Simulation summary

Pb2SSe (P3m1), (11-20) surface, 10.4 Å film / PBEsol / ionization potential (IP): 4.49 eV
Ag11CuSn4 (#42), point defect As(Sn) (site 1 of 2), site fraction 1/8 / PBE / average DOS within approximately ±0.4 eV of the Fermi level: 0.277 states/eV per atom
AuGeSc (#186), (10-10) facet, slab thickness = 3.7 Å / PBEsol / mean NN distance: 2.631 Å / height difference between the highest and lowest nuclei in the film: 2.409 Å / minimum nearest-neighbour distance: 2.510 Å
Si11Sn (#146), neutral point defect H(i), 24-atom simulation cell / LDA / largest atomic shift in the host crystal: 0.402 Å